DFT results

r2SCAN+rVV10 predicts that monoclinic USb2O6 in C2/m has a U-projected mean phonon frequency of 142 cm⁻¹, a Sb-projected mean phonon frequency of 168 cm⁻¹ and an O-projected mean phonon frequency of 409 cm⁻¹. r2SCAN+U gives tetragonal AlVSbO6 in P42nm an Al-projected mean phonon frequency of 397 cm⁻¹, a V-projected mean phonon frequency of 327 cm⁻¹, a Sb-projected mean phonon frequency of 240 cm⁻¹ and an O-projected mean phonon frequency of 499 cm⁻¹. r2SCAN meta-GGA predicts that rhombohedral Sr3RuO6 in R-3 has a Sr-projected mean phonon frequency of 142 cm⁻¹, a Ru-projected mean phonon frequency of 262 cm⁻¹ and an O-projected mean phonon frequency of 375 cm⁻¹. r2SCAN+U gives tetragonal FeVAsO6 in P42nm a Fe-projected mean phonon frequency of 251 cm⁻¹, a V-projected mean phonon frequency of 308 cm⁻¹, an As-projected mean phonon frequency of 294 cm⁻¹ and an O-projected mean phonon frequency of 485 cm⁻¹. r2SCAN+rVV10 predicts that AgAlGeSe4 in I-4 has an Ag-projected mean phonon frequency of 78 cm⁻¹, an Al-projected mean phonon frequency of 305 cm⁻¹, a Ge-projected mean phonon frequency of 201 cm⁻¹ and a Se-projected mean phonon frequency of 149 cm⁻¹. r2SCAN+rVV10 gives hexagonal BaZnOTe in P63mc a Ba-projected mean phonon frequency of 94 cm⁻¹, a Zn-projected mean phonon frequency of 152 cm⁻¹, an O-projected mean phonon frequency of 350 cm⁻¹ and a Te-projected mean phonon frequency of 101 cm⁻¹. r2SCAN+U gives triclinic CoTi(PO4)2 in P-1 a Co-projected mean phonon frequency of 183 cm⁻¹, a Ti-projected mean phonon frequency of 337 cm⁻¹, a P-projected mean phonon frequency of 632 cm⁻¹ and an O-projected mean phonon frequency of 520 cm⁻¹. r2SCAN+U predicts that orthorhombic La2CrSbO7 in Imma has a La-projected mean phonon frequency of 139 cm⁻¹, a Cr-projected mean phonon frequency of 278 cm⁻¹, a Sb-projected mean phonon frequency of 239 cm⁻¹ and an O-projected mean phonon frequency of 419 cm⁻¹.